DFT results

Crystal, Space group, System, Theory, Ionisation energy [eV], measured
Ta2O5, Cmmm, "(010) surface, 13.1 Å film", LAK, 5.90, -
ordered Sn₀.₅Si₀.₅O₂, "P4̄2₁m, no. 113", "(100) facet, 9.1 Å thick film", DFT-LDA, 8.11, -
rock-salt OZn, "Fm3̄m, no. 225", "(001) facet, 6.4 Å thick film", WC, 5.16, "OZn (P63mc): ionisation energy = 7.3 eV (n-type, depends on adsorbed gases)"
ordered AlP₀.₇₅As₀.₂₅, "R3m, no. 160", "(112̄0) facet, 3.9 Å thick film", PBE+D3(BJ), 5.93, -